| crystal | symmetry | system | theory | remark | log10 of the vacancies per host atom needed to trap half of the He (100 °C) | log10 of the vacancies per host atom needed to trap half of the He (400 °C) | log10 of the vacancies per host atom needed to trap half of the He (800 °C) |
|---|---|---|---|---|---|---|---|
| IrO<sub>2</sub> | P4<sub>2</sub>/mnm, no. 136 | helium trapped by the oxygen vacancy | r2SCAN+rVV10 on rescaled r2SCAN geometries | not checked against measurements | -2.3 | -1.5 | -1.1 |
| TiAl | P4/mmm, no. 123 | helium trapped by the titanium vacancy | RPBE on rescaled r2SCAN geometries | not checked against measurements; run without spin, though r2SCAN would give the crystal moments | -33.0 | -18.4 | -11.6 |
| TiSi<sub>2</sub> | Cmcm, no. 63 | helium trapped by the titanium vacancy | RPBE on rescaled r2SCAN geometries | not checked against measurements | -37.8 | -21.3 | -13.7 |